DFT results

## LiHg3 (P63/mmc), (0001) surface, 4.7 Å film
optB86b-vdW results
density of states within about 0.2 eV of the Fermi level: 0.421 states/eV per atom

## Os4Cd3Si3(100) slab (#12), 14.0 Å thick film
GGA-PBEsol results
density of states within about 0.2 eV of the Fermi level: 0.755 states/eV per atom

## TaTiSi2(100) slab (#65), 8.9 Å thick film
PW91 results
remark: doubtful
density of states within about 0.2 eV of the Fermi level: 0.758 states/eV per atom

## ZrSnTe (P4/nmm), (100) surface, 6.2 Å film
GGA-PBE results
remark: doubtful
density of states within about 0.2 eV of the Fermi level: 0.920 states/eV per atom

## HfZrN2 (I41/amd), (001) surface, 4.5 Å film
GGA-PBEsol results
density of states within about 0.2 eV of the Fermi level: 0.488 states/eV per atom

## MoFe2B4(001) slab (#71), 12.5 Å thick film
GGA-PBEsol results
density of states within about 0.2 eV of the Fermi level: 0.505 states/eV per atom
spin polarisation near the Fermi level: -46.86 %
largest spin moment on one atom: 1.627 μB

## NiCu5 (#12)
GGA-PBEsol results
density of states within about 0.2 eV of the Fermi level: 0.420 states/eV per atom

## TiNiSi4 (R-3m), (11-20) surface, 3.6 Å film
LDA results
density of states within about 0.2 eV of the Fermi level: 0.488 states/eV per atom

## Ca2PdCd(010) slab (#38), 4.2 Å thick film
GGA-PBE results
density of states within about 0.2 eV of the Fermi level: 0.550 states/eV per atom

## TiMoNH(11-20) slab (#160), 5.9 Å thick film
LDA results
density of states within about 0.2 eV of the Fermi level: 0.720 states/eV per atom

## WIrO4(100) slab (#65), 13.1 Å thick film
r²SCAN results
density of states within about 0.2 eV of the Fermi level: 0.440 states/eV per atom

## L10 NiFe (P4/mmm), (101) surface, 4.1 Å film
GGA-PBE results
density of states within about 0.2 eV of the Fermi level: 1.148 states/eV per atom
spin polarisation near the Fermi level: -70.80 %
largest spin moment on one atom: 2.894 μB

## NiCoS2 (#164)
GGA-PBE results
density of states within about 0.2 eV of the Fermi level: 0.852 states/eV per atom
mean Fermi velocity: 3.087 10⁵ m/s

## FeCo2Ni3 (#12)
GGA-PBEsol results
density of states within about 0.2 eV of the Fermi level: 1.093 states/eV per atom
spin polarisation near the Fermi level: -71.31 %
largest spin moment on one atom: 2.560 μB

## rock-salt HfC(110) slab, 9.7 Å thick film
GGA-PBE results
density of states within about 0.2 eV of the Fermi level: 0.314 states/eV per atom

## Nb, film with its surfaces parallel to the (110) planes, ca. 12 Å thick
WC results
density of states within about 0.2 eV of the Fermi level: 1.425 states/eV per atom